Simulation summary

GGA-PBEsol gives Nb2V3Al (space group R-3m) ((11-20) biaxial strain, ε = -2.4%) a D(E) averaged from about 0.2 eV below to about 0.2 eV above EF of 1.016 states/eV per atom, an E_strain of 14.87 meV atom⁻¹ and a direction-averaged in-plane stress σip (positive for tension) of -7.017 GPa.
AM05+SOC predicts that ordered CaZnGe0.5Sn0.5 (space group P-6m2) (in the Sr2Zn2GeSn lattice) has a D(E) averaged from about 0.2 eV below to about 0.2 eV above EF of 0.333 states/eV per atom.
AM05 gives TaCoGe (space group P4/nmm) (in the ZrCoGe lattice) a D(E) averaged from about 0.2 eV below to about 0.2 eV above EF of 0.533 states/eV per atom.
r2SCAN+SOC gives orthorhombic Mo2NiB2 a D(E) averaged from about 0.2 eV below to about 0.2 eV above EF of 0.350 states/eV per atom.
GGA-PBEsol predicts that VMo6 (space group R-3m) has a D(E) averaged from about 0.2 eV below to about 0.2 eV above EF of 0.524 states/eV per atom, an arithmetic mean of the Voigt and Reuss shear moduli of 123.7 GPa, an isotropic Young's modulus in the Voigt–Reuss–Hill (VRH) scheme of 322.2 GPa, an elastic stiffness coefficient c11 of 428.2 GPa, an elastic stiffness coefficient c12 of 179.8 GPa and an elastic stiffness coefficient c13 of 203.9 GPa.
GGA-PBEsol predicts that VWO5 (space group Amm2) (in the RuWO5 lattice) has a D(E) averaged from about 0.2 eV below to about 0.2 eV above EF of 0.417 states/eV per atom, a spin polarization near the Fermi level of 81.38 % and a largest atomic spin magnetic moment of 0.671 μ_B.
GGA-PBEsol gives Cu2AgB (space group R3m) a D(E) averaged from about 0.2 eV below to about 0.2 eV above EF of 0.346 states/eV per atom, an arithmetic mean of the Voigt and Reuss shear moduli of 42.56 GPa, an isotropic Young's modulus in the Voigt–Reuss–Hill (VRH) scheme of 116.3 GPa, an elastic stiffness coefficient c11 of 196.1 GPa, an elastic stiffness coefficient c12 of 107.2 GPa and an elastic stiffness coefficient c13 of 120.3 GPa.
r²SCAN gives TaW2Mo5 (space group I4/mmm) a D(E) averaged from about 0.2 eV below to about 0.2 eV above EF of 0.503 states/eV per atom.